Simulation summary

Task: estimate the r2SCAN+rVV10 result for the etch step (*O)Si(CH3)3 + HF(g) + NH3(g) → *OH + NH3(g) + SiF(CH3)3(g) (HF breaking the last Si-O back bond, with NH3 as the proton's relay) on α-cristobalite SiO<sub>2</sub>(101) surface with 2.4 trimethylsiloxy groups/nm² and 2.4 OH/nm² (1.63 nm^2 surface supercell) (remark: this method missed its lab check on barriers).
Answer: ΔE‡ relative to the adsorbed state 1.12 eV, transition-state energy vs. reactants at infinite separation -0.44 eV, transition-state energy relative to the adsorbed products 1.04 eV and overall activation energy with desorption included, taken as the largest climb from any state to a later one 1.16 eV